DFT results

a pair of neutral Na and Bi atoms in vacuum (lowest state found, referenced to the free atoms) was studied in scalar-relativistic PBE0 (remark: not checked against measurements; lacks spin-orbit coupling, which matters here), where its interaction energy at a separation of 2.6 Å equals -0.856 eV.

a pair of neutral V and Re atoms in vacuum (lowest state found, referenced to the free atoms) was studied in scalar-relativistic ωB97M-V (remark: not checked against measurements), where its interaction energy at a separation of 0.7 Å equals 663.3 eV, its interaction energy at a separation of 0.8 Å equals 372.1 eV and its interaction energy at a separation of 0.9 Å equals 212.8 eV.